Within r2SCAN+rVV10 shifted to the HSE06 gap, monoclinic Tl2LaAcS4 [P2/m] is found to have a lowest photon energy with direct absorption coefficient α_dir ≥ 1 μm⁻¹ of 3.33 eV, a calculated excess of the optical onset over the energy gap of 0.67 eV, a lowest photon energy with direct absorption coefficient α_dir ≥ 10 μm⁻¹ of 3.90 eV, an absorption coefficient at 589 nm from direct transitions of 0.00 per μm and an ideal solar conversion efficiency of a 0.5 micron thick PV cell without phonon-assisted absorption of 2.0 %. Within r2SCAN+rVV10, Cs3Sn2I4Br3 [Imm2] is found to have a mean Bader effective charge QB of Cs of 0.86 e, a mean Bader effective charge QB of Sn of 1.07 e, a mean Bader effective charge QB of I of -0.65 e and a mean Bader effective charge QB of Br of -0.69 e. Within r²SCAN, monoclinic Pt2Cu5Au2 [C2/m] is found to have a 5d-projected electron count per Pt site in the occupied bands of 9.2, a barycentre of the filled part of the Pt 5d band referenced to the Fermi energy of -3.08 eV, a 3d-projected electron count per Cu site in the occupied bands of 9.8, a barycentre of the filled part of the Cu 3d band referenced to the Fermi energy of -2.49 eV, a 5d-projected electron count per Au site in the occupied bands of 9.7 and a barycentre of the filled part of the Au 5d band referenced to the Fermi energy of -4.63 eV. Within r2SCAN+rVV10, monoclinic Sr3Ca2YTe6 [C2/m] is found to have a Sr-4d N(EF) per eV per Sr atom of 0.28, a Ca-3d N(EF) per eV per Ca atom of 0.18, an Y-4d N(EF) per eV per Y atom of 1.17, a Te-5s N(EF) per eV per Te atom of 0.001 and a Te-5p N(EF) per eV per Te atom of 0.030. rhombohedral Na2MnGeF6 [R3] was studied in r2SCAN+U, where its electron DOS effective mass equals 0.58 m_0, its effective density of states for electrons at T = 300 K equals 1.1e+19 cm⁻³, its energy separation to the next conduction band of the same spin equals 1.97 eV, its energy distance to the bottom of the conduction band of opposite spin equals 0.29 eV, its mh equals 1.5 m_0 and its hole density-of-states effective mass equals 2.3 m_0. tetragonal Y2ScZr [P4mm] was studied in r²SCAN, where its total magnetic moment per atom equals 0.00 Bohr magnetons per atom. cubic Rh2CuSb [Fm-3m] was studied in r²SCAN, where its DOS at EF equals 0.67 per eV per atom. Within r²SCAN, tetragonal Sr2Pt7GaP3 [I-4m2] is found to have a Sr-4d N(EF) per eV per Sr atom of 0.16, a Pt-5d N(EF) per eV per Pt atom of 0.34, a Ga-4s N(EF) per eV per Ga atom of 0.047, a Ga-4p N(EF) per eV per Ga atom of 0.11 and a P-3p N(EF) per eV per P atom of 0.33.